Calculations on SiHCl3 on Si-terminated Mo3Si(110) with 17.7 Mo atoms per nm² preadsorbed (1.35 nm² surface supercell) with rev-vdW-DF2 (remark: an adsorbed state may be short-lived; it may split as it lands) yield an adsorbate net charge from Bader charge analysis of -0.18 e, an adsorption-induced work function change of -0.36 eV and a highest harmonic vibrational frequency of the adsorbate of 2100 cm^-1.
With HSE06 ΔSCF on r²SCAN geometries, we obtain for an O atom (neighbours Ga at 1.84 Å (which has 4 O), Ga at 1.86 Å (4 O), In at 2.13 Å (5 O); 2.41 Å from the defect) at an O vacancy (charge +2; the missing O was bonded to 2 In and 1 Ga; nearest metals Ga at 2.1 Å, In at 2.2 Å, In at 2.3 Å, In at 3.1 Å and Zn at 3.4 Å) in amorphous In-Ga-Zn oxide (In:Ga:Zn = 3:1:1) (remark: not checked against measurements; a learned potential made the glass; without the cell's charged background, about 0.2 eV higher per unit of positive charge) a core-electron binding energy shift ΔCEBE of O 1s from the O mean in the defect-free film of 0.65 eV.
With hybrid DFT (HSE06), we obtain for a Zr–Ta defect pair (ZrHf–TaHf) in monoclinic HfO2 (charge -1, spin 1, about C1 symmetry, nucleus: Hf with 7 O at 2.06 to 2.24 Å, 4.04 Å from the atom with the most spin) (remark: hardly checked against measurements for such a metal; the isotropic part lacks core polarization) a ¹⁷⁷Hf principal hyperfine coupling constant (smallest in magnitude) of 3.89 MHz, a ¹⁷⁷Hf A-tensor eigenvalue of intermediate magnitude of 4.08 MHz and a ¹⁷⁷Hf principal hyperfine coupling constant (largest in magnitude) of 5.04 MHz.
Calculations on InAlP2:C (P-4m2, [C] = 6.8×10²⁰ cm⁻³, 6.25% of In sites) (ordered alloy host, neutral dopants in a periodic supercell, lattice fixed at undoped r2SCAN values, C_s site, without spin-orbit coupling) with TASK on r²SCAN geometries (remark: not checked against measurements; another form is close in energy, and other methods may prefer it) yield a calculated mean energy of the second-lowest majority-spin in-gap impurity band relative to the VBM of 2.27 eV, a calculated bottom of the second-lowest majority-spin impurity band in the gap above the valence band edge of 2.05 eV, a calculated second-lowest majority-spin in-gap impurity band, top above E_VBM of 2.35 eV, an occupancy of the second-lowest majority-spin band of impurity states in the forbidden gap of 0.0 %, a share on C of the second-lowest majority-spin impurity band in the gap of 15 % and a contribution of the neighbors of C to the second-lowest majority-spin impurity band in the gap of 32 %.
With PBEsol ΔSCF on r²SCAN geometries, we obtain for a Si–Be defect pair (SiAl–BeAl) in AlN (charge 0, atom: Be with 4 N at 1.79 to 2.01 Å, part of the defect) (remark: such values missed their lab check, which had only other elements) a Be 1s binding energy minus that of beryllium substituting for aluminum in charge state -1 of 0.66 eV.
Calculations on an O vacancy near the interface of amorphous Al2O3 on amorphous InGa3Zn2O8 (2.3 Å into the amorphous InGa3Zn2O8 from interface 2, total charge 0, reaction: the O vacancy + H2 → 2 H on its cations) with HISS (remark: one path at one site in one model; only one step of a longer route, starting from an intermediate; not checked against measurements) yield a forward activation energy of 0.54 eV, a reverse barrier of 1.63 eV and a reaction energy, ΔE of -1.10 eV.
Calculations on the band of the O-H stretch of OH bonded to Hf (one mode per cell) at the reacting site after the step O-H* + O-Hf(OH)3* → (O)2Hf(OH)2* + H2O (earlier: HfCl4 binds at O-H and loses Cl as HCl, then H2O replaces the grafted group's Cl with OH, releasing HCl (three times)) on hydroxylated (0001) surface of α-Al2O3 at a bridging OH coverage of 15.3 nm⁻² (1.4 nm² supercell) with DFT-PBEsol (remark: the product may have lower forms) yield an average length of the stretching bonds of 0.969 Å.
With ωB97M-V/SMD//B3LYP-D4, we obtain for the aqueous cleavage of the Si-C bond of SiF3-CH2NH2 (a cluster model of a low-k film, as made or after a plasma) by HF2⁻ (plus 3 explicit H2O, etchant conc. 1 M, proceeding associatively) (remark: this method missed its lab check) a Gibbs energy change from the separated reactants to the first intermediate (adduct) at 25 °C of -67.5 kJ/mol, a Gibbs energy at 25 °C of the second transition state, where the silicon–fluorine bond forms, referenced to infinitely separated reactants of -42.0 kJ/mol, a ΔG of the second intermediate vs. separated reactants (adduct, 25 °C) of -82.6 kJ/mol, a Gibbs energy of the third transition state relative to the separated reactants (Si-C breaks and 3 H transfers, 25 °C) of 39.8 kJ/mol and a Gibbs free energy of the product complex relative to the separated reactants at 25 °C of -180.8 kJ/mol.
With transition-state theory on HSE06-D3(BJ)//r²SCAN+rVV10 with a CCSD(T) cluster correction, we obtain for the etch step (*Si)(*SiH)2Si(NH2) + HF(g) → (*Si)(*SiH)SiF(NH2) + *SiH2 (HF breaking the Si-Si chain bond) on Si(110) with a single hydrogen atom chemisorbed on each first-layer silicon atom (1.25 nm² supercell) (remark: r2SCAN+rVV10 missed its lab check on barriers) a log₁₀ of the barrier-crossing rate (s⁻¹ per free site) from the gas phase at 25 °C and 1 Torr of -28.2, a log₁₀ of the barrier-crossing rate (s⁻¹ per free site) from the gas phase at 250 °C and 1 Torr of -15.1, a log₁₀ of the barrier-crossing rate (s⁻¹ per free site) from the gas phase at 600 °C and 1 Torr of -8.0, a log10 of the elementary-step rate constant in s⁻¹ from the adsorbed state at T = 25 °C of -24.6, a log10 of the elementary-step rate constant in s⁻¹ from the adsorbed state at T = 250 °C of -8.8 and a log10 of the elementary-step rate constant in s⁻¹ from the adsorbed state at T = 600 °C of -0.3.
Calculations on the W(110)/wz-Al0.67Sc0.33N(0001)/W(110) heterostructure under short-circuit conditions (8 cation planes thick, ordered alloy with zigzag chains of the rarer cation, bcc W strained to fit the film, abrupt single-domain model, with 1 N added for each outermost cation at its top interface, polarized toward the top interface, planes counted from the interface that the polarization points away from) with r²SCAN+rVV10 (remark: not checked against measurements) yield an average cation charge from Bader analysis in cation layer 1 of 2.18 e, an average cation charge from Bader analysis in cation layer 2 of 2.22 e, an average cation charge from Bader analysis in cation layer 3 of 2.22 e, an average cation charge from Bader analysis in cation layer 4 of 2.22 e, an average cation charge from Bader analysis in cation layer 5 of 2.22 e and an average cation charge from Bader analysis in cation layer 6 of 2.22 e.
With DFT (LDA), we obtain for a bilayer of α-In2Se3-type Al2Te3 (fourfold side down) on α-In2Se3-type Al2Te3 (fourfold side up) sliding from AcBbA BaAcB to AcBbA CbBaC stacking (sites labeled bottom to top, uppercase for anions and lowercase for cations) (remark: not checked against measurements; a change to the β form may be easier than sliding) a sliding barrier (out of AcBbA CbBaC stacking) of 21.93 meV per unit cell, a sliding barrier per area (out of AcBbA CbBaC stacking) of 1.555 meV/Å² and a sliding barrier (out of AcBbA BaAcB stacking) of 17.49 meV per unit cell.
Calculations on the band of the torsion of CH3 bonded to C (one mode per cell) at the reacting site after the step N-H* + Mo(NtBu)2(NMe2)2 → N-Mo(NtBu)2(NMe2)* + HNMe2 on β-Si3N4(0001) with 6.0 NH2 and 6.0 NH per nm² (1.5 nm² cell) with DFT-PBEsol (remark: not checked against measurements; the product may have lower forms) yield an integrated IR absorption intensity per cell, polarised along the surface normal of 0.0 km/mol.
Calculations on the reaction (CH3)2NNH2* → CH3N(CH2)NH2* + H* on Mo(110) precovered with 5.3 I per nm² (1.12 nm² cell) with RPBE//rev-vdW-DF2 (remark: the barrier may be too high, as the path starts above the reactants' lowest state; any barrier to entering the layer is left out) yield an apparent activation barrier, referenced to the gas-phase reactant of 1.63 eV.
Calculations on the aqueous cleavage of the Si-H bond of SiF3-H by F⁻ with NH4⁺ (3 extra explicit H2O, [preassociated etchant] = 1 M, associative mechanism) with ωB97M-V/C-PCM//B3LYP-D4 (remark: this method missed its lab check) yield a free energy of the pre-reaction complex with respect to the isolated reactants at 25 °C of 36.5 kJ/mol, a Gibbs energy change from the separated reactants to the first intermediate (adduct) at 25 °C of -28.7 kJ/mol, a Gibbs energy at 25 °C of the second transition state, where the silicon–oxygen bond forms, referenced to infinitely separated reactants of -13.6 kJ/mol, a ΔG of the second intermediate vs. separated reactants (adduct, 25 °C) of -16.5 kJ/mol, a Gibbs energy of the third transition state relative to the separated reactants (Si-H breaks and 3 H transfers, 25 °C) of 40.3 kJ/mol and a Gibbs free energy of the product complex relative to the separated reactants at 25 °C of -123.0 kJ/mol.
Calculations on Na on Ca's site next to O on F's site in CaF2 in Fm-3m (charge +2, Cs symmetry) with PBEsol at r²SCAN's lattice (remark: the structure may be metastable in r2SCAN; the structure changed as it relaxed) yield a d_min(O–F) at the defect (72-atom host supercell, 1 k-point) of 1.417 Å and a mean Na–F distance over 4 neighbors of the defect Na atom in a 72-site cell with one k-point of 2.155 Å.
With RPBE, we obtain for C diffusion along the (11-22)[1-100] symmetric tilt grain boundary in hcp Ru (remark: the same calculation in r2SCAN missed its lab check) a Q ∥ [1-100] (incl. any defect formation) of 1.74 eV, a Q ∥ [11-2-3] (incl. any defect formation) of 1.49 eV, an activation energy in the easiest direction minus the bulk value of 0.09 eV and an activation enthalpy of s·δ·D_gb relative to volume diffusion, lowest-energy direction of -0.69 eV.